Crystal  Symmetry  System  Functional  Remark  Ionization energy [eV]  expt.
La₂CdSnO₆ (001)  P2₁/c  6.0 Å thick layer  PBE0@PBE  -  6.94  -
HfO2  P42/nmc  (100) surface, 3.6 Å film  GGA-PBE  -  6.16  -
K₄ZnP₂ (112̄0)  R3̄m  8.4 Å thick layer  GGA-PBE  -  2.15  -
Mg₄ZnO₅ (110)  I4/mmm  4.2 Å thick layer  revPBE+D3(BJ)  -  4.65  -
Hf₄ZrSe₁₀  C2/m  freestanding sheet, thickness 1 layer  PBE+D3(BJ)  -  5.48  -
InAl₂P₃ (112̄0)  P3m1  6.0 Å thick layer  DFT-LDA  -  5.70  -
CdZnTe2  P3m1  (11-20) surface, 9.0 Å film  HSE  -  5.92  -
SrF₂ (001)  Pnma  7.4 Å thick layer  DFT-LDA  -  7.35  SrF2 (Fm-3m): ionisation energy = 10.96 eV (printed as work function, Fermi energy plus half the gap)
CdTe  -  (110) film, about 9 Å thick, with S for the outermost Te  r²SCAN  -  5.73  -
2H-AlN (101̄0)  -  16.2 Å thick layer  RPBE  -  5.51  AlN (P63mc): ionisation energy = 9.5 eV (air-exposed epitaxial film, unchanged after sputter and anneal, synchrotron ARUPS)
MgCdSSe (112̄0)  P3m1  4.2 Å thick layer  BLYP  -  6.07  -
Cd2ZnS2Se  I-4m2  (100) surface, 8.1 Å film  PBEsol+D3  -  5.78  -
brookite (TiO₂)  -  (010) face, 9.3 Å thick layer  GGA-PBE  -  7.90  TiO2 (anatase, I41/amd): ionisation energy = 7.3 eV (valence band maximum relative to vacuum)
Ga2SeS  R3m  sheet, 3 layers  PBE0@PBE  doubtful  5.84  -
MgZnO₂ (100)  Pmn2₁  6.6 Å thick layer  GGA-PBE  -  5.78  -
Ge₃SSeTe (112̄0)  P3m1  4.0 Å thick layer  DFT-LDA  -  5.06  -
GaAl₂Sb₃ (112̄0)  P3m1  6.6 Å thick layer  DFT-LDA  -  4.89  -
hexagonal La₂O₃ (0001)  P3̄m1  12.1 Å thick layer  r²SCAN  -  5.74  -
ScGa₃C₃ (112̄0)  P6̄m2  8.6 Å thick layer  r2SCAN+D3(BJ)  -  4.01  -
Ge₂STe (010)  Cm  9.9 Å thick layer  GGA-PBEsol  -  4.74  -
1T-PtSSe  -  freestanding sheet, 2-layer-thick film  PBE+D3(BJ)  doubtful  5.67  -
Cd₃Zn₂S₅ (010)  Cm  8.1 Å thick layer  GGA-PBE  -  6.03  -
MgO  Fm-3m  (001) surface, 6.3 Å film  rSCAN  -  5.53  MgO (Fm-3m): ionisation energy = 6.7 eV (MIES)
NbVO₅ (100)  Pmn2₁  3.7 Å thick layer  GGA-PBE  -  7.05  -